DFT results

Formula; Case; Method; Remark; Result
CuCl(110); ligand transfer Cl* + Zn(CH3)2 → CH3* + ZnCl(CH3), which hands CH3 to a top Cu atom (originally bonded to 3 Cl), 1.60 nm² cell; HSE06-D3(BJ)//r²SCAN+rVV10; "not checked against measurements; the product has a lower form; the whole slab distorted, so it may not be the real surface"; "reaction energy (from the separated reactants to the separated products) 1.24 eV; desorption energy of the gaseous product 1.50 eV"
initially bare Al(110), then modified (added O: 2.2 per nm²); recoil ejection of O from the surface, kick along the outward normal to the O atom, which has 3 O-Al bonds to the surface and is outermost, 0.90 nm² cell at 0 K, one trajectory after a recoil of 9.691 eV; r²SCAN molecular dynamics; -; "kinetic energy of the O along the normal (at 5.07 fs) 8.60 eV; kinetic energy of the O along the normal (at 10.69 fs) 6.29 eV; kinetic energy of the O along the normal (at 16.22 fs) 4.31 eV; kinetic energy of the O along the normal (at 24.2 fs) 2.98 eV; kinetic energy of the O along the normal (at 33.48 fs) 2.11 eV; kinetic energy of the O along the normal (at 44.23 fs) 1.56 eV"
non-crystalline In–Ga–Zn oxide with [In]:[Ga]:[Zn] = 2:1:3; "O atom (bonded to 3 In and 1 Zn; 2.83 Å from the defect) at an O vacancy (charge +2; the missing O was bonded to 1 In and 3 Zn; nearest metals Zn at 1.9 Å, Zn at 2.1 Å, In at 2.5 Å, Zn at 2.6 Å and Zn at 3.1 Å)"; r2SCAN; "such values missed their lab check; a learned potential made the glass"; "quadrupole coupling C_Q of ¹⁷O 1.75 MHz; field-gradient asymmetry η 0.38"
2H-AlN; vacancy–Be defect pair (V_N–Be_Al), M_tot = 0 μ_B at q = 0, M_tot = 1 μ_B at q = -1; HSE06; such values missed their lab check; "relaxation energy (charge 0, from the geometry of charge -1) 0.83 eV; Huang Rhys factor (charge 0, from the geometry of charge -1) 15; effective phonon energy (charge 0, along the 0/-1 configuration coordinate) 47 meV; relaxation energy (charge -1, from the geometry of charge 0) 0.79 eV; Huang Rhys factor (charge -1, from the geometry of charge 0) 14; effective phonon energy (charge -1, along the 0/-1 configuration coordinate) 48 meV"